Simulation summary

With DFT-r2SCAN, we obtain for Si<sub>5</sub>As<sub>6</sub>H<sub>2</sub> (No. 217) a computed minimum direct band gap of 1.77 eV. With DFT-r2SCAN, we obtain for Al<sub>6</sub>ScN<sub>7</sub> (No. 173) a maximum thickness-mode coupling k_t² for longitudinal bulk acoustic waves of 10.3 %, a maximum longitudinal piezoelectric strain coefficient of 8.3 pC/N, a maximum longitudinal piezoelectric constant e<sub>33</sub> of 1.85 C/m², a maximum effective transverse piezoelectric coefficient e<sub>31</sub>,f of 1.36 C/m², a highest longitudinal piezoelectric g constant of 72.5 mV m/N and a maximum piezoelectric energy-harvesting FOM (e<sub>31</sub>,f)²/(ε_0ε_r) of 17.6 GPa.